Relaxed structures from a DFT study of the aqueous half-reaction [TiF2(OH)2(H2O)2] + H⁺ + e⁻ ⇌ [TiF2(OH)(H2O)3]

They can include metastable forms and fragments. Learned potentials proposed many of the starting structures.

A dissolved species (2 F, 7 H, 4 O and 1 Ti atoms, doublet), relaxed in B3LYP-D4 in a continuum of water:
14
pbc="F F F"
Ti 0.09 0.075 0.353
F -1.379 1.26 0.355
F 1.379 -1.14 -0.3
O 1.131 1.604 -0.899
O -0.917 -1.394 1.552
O -1.091 -0.796 -1.462
O 0.987 0.664 1.977
H 1.68 1.25 -1.618
H 0.551 2.259 -1.319
H -1.293 -2.194 1.15
H -0.525 -1.666 2.398
H -0.533 -1.147 -2.174
H -1.694 -0.17 -1.894
H 1.615 1.396 1.883

A dissolved species (2 F, 5 H, 3 O and 1 Ti atoms, doublet), relaxed in B3LYP-D4 in a continuum of water:
11
pbc="F F F"
Ti -0.09 0.274 0.005
F 0.705 1.806 -0.709
F -1.822 -0.096 0.579
O -0.543 -0.382 -1.989
O 0.495 0.918 1.973
O 1.12 -1.2 0.234
H -0.012 1.59 2.459
H -0.533 -1.333 -2.189
H 1.21 -1.819 -0.506
H 0.76 0.25 2.626
H -1.29 -0.007 -2.483

A dissolved species (2 F, 7 H, 4 O and 1 Ti atoms, doublet), relaxed in B3LYP-D4 in a continuum of water:
14
pbc="F F F"
Ti -0.286 -0.027 -0.517
F -1.709 -0.11 -1.816
F 1.138 -0.565 -1.661
O -0.595 -2.164 -0.082
O 1.49 0.078 0.945
O -1.293 0.529 0.995
O 0.126 2.037 -1.146
H -1.511 -2.444 0.076
H -0.077 -2.539 0.649
H 1.315 -0.191 1.861
H 2.248 -0.456 0.657
H -0.975 0.693 1.893
H -0.646 2.621 -1.231
H 0.775 2.537 -0.624

A dissolved species (2 F, 7 H, 4 O and 1 Ti atoms, doublet), relaxed in B3LYP-D4 in a continuum of water:
14
pbc="F F F"
Ti 0.07 0.326 0.427
F -0.026 1.481 1.971
F 1.883 -0.22 0.623
O 0.286 -1.037 -1.415
O -0.516 -1.361 1.697
O 0.841 2.005 -0.776
O -1.701 0.567 -0.217
H -0.497 -1.553 -1.664
H 1.008 -1.681 -1.338
H -0.148 -2.235 1.489
H -0.397 -1.245 2.654
H 0.895 1.856 -1.734
H 0.383 2.855 -0.671
H -2.082 0.243 -1.045

A dissolved species with 12 outer waters (2 F, 31 H, 16 O and 1 Ti atoms, doublet), relaxed in B3LYP-D4 in a continuum of water:
50
pbc="F F F"
Ti 0.386 0.822 0.661
F -1.147 1.892 0.406
F 1.88 -0.432 0.46
O 1.445 2.327 -0.482
O -0.794 -0.591 1.739
O -0.185 -0.277 -1.354
O 1.012 1.465 2.399
H 2.356 2.105 -0.818
H 0.93 2.629 -1.277
H -1.065 -1.388 1.213
H -0.399 -0.875 2.594
H 0.628 -0.453 -1.874
H -0.805 0.203 -1.959
H 1.72 2.126 2.404
O 0.837 -0.686 3.946
H 0.543 -0.514 4.852
H 1.004 0.205 3.521
O 3.889 1.621 -1.428
H 3.561 0.817 -1.882
H 4.24 1.279 -0.574
O 0.344 -4.301 0.905
H 0.907 -4.801 0.295
H 0.965 -3.708 1.402
O -3.513 1.132 -0.648
H -3.671 0.191 -0.381
H -2.711 1.414 -0.155
O 2.017 -2.548 2.185
H 2.044 -1.842 1.505
H 1.622 -2.084 2.953
O -1.379 -2.453 -0.102
H -0.896 -1.836 -0.697
H -0.752 -3.178 0.146
O 2.463 -0.731 -2.157
H 2.79 -1.564 -2.527
H 2.447 -0.856 -1.185
O -1.946 1.15 -2.846
H -2.665 1.143 -2.16
H -2.332 0.795 -3.661
O -3.957 -1.489 0.027
H -3.076 -1.93 0.03
H -4.28 -1.57 0.937
O -0.052 3.153 -2.575
H 0.441 3.245 -3.404
H -0.741 2.471 -2.757
O 4.361 0.563 1.113
H 4.993 -0.166 1.2
H 3.488 0.131 1.007
O -5.698 2.693 -0.009
H -4.922 2.132 -0.251
H -6.325 2.569 -0.737

A dissolved species with 12 outer waters (2 F, 31 H, 16 O and 1 Ti atoms, doublet), relaxed in B3LYP-D4 in a continuum of water:
50
pbc="F F F"
Ti -0.805 0.704 0.588
F -2.147 2.028 0.453
F 0.513 -0.675 0.239
O 0.54 2.1 -0.407
O -2.064 -0.67 1.592
O -1.765 -0.025 -1.318
O -0.01 1.238 2.342
H 0.607 1.999 -1.393
H 0.353 3.058 -0.199
H -2.305 -1.544 1.165
H -1.807 -0.831 2.533
H -1.577 -0.896 -1.741
H -1.903 0.658 -2.003
H 0.924 1.498 2.309
O 2.495 -0.384 -1.616
H 1.749 -0.539 -0.995
H 3.026 0.287 -1.132
O 0.738 -3.256 -0.534
H 1.645 -3.308 -0.922
H 0.681 -2.351 -0.157
O 3.271 1.672 0.116
H 3.753 2.455 -0.189
H 2.32 1.906 0.017
O -2.701 -2.967 0.401
H -2.409 -2.858 -0.529
H -2.08 -3.645 0.76
O -0.736 -4.775 1.195
H -0.418 -4.647 2.101
H -0.079 -4.309 0.623
O -1.384 -2.585 -2.09
H -0.546 -2.931 -1.691
H -1.464 -2.986 -2.968
O 0.989 1.504 -3.003
H 0.221 1.085 -3.419
H 1.549 0.757 -2.684
O 3.236 -3.033 -1.706
H 3.977 -3.216 -1.109
H 3.129 -2.051 -1.693
O -2.372 2.559 -2.266
H -2.324 2.575 -1.288
H -1.617 3.092 -2.556
O -0.032 4.592 0.361
H 0.743 5.168 0.44
H -0.31 4.397 1.293
O -0.867 3.765 2.832
H -0.587 2.815 2.719
H -0.363 4.09 3.593
O -0.978 -0.503 4.091
H -0.482 0.176 3.549
H -0.327 -1.191 4.298
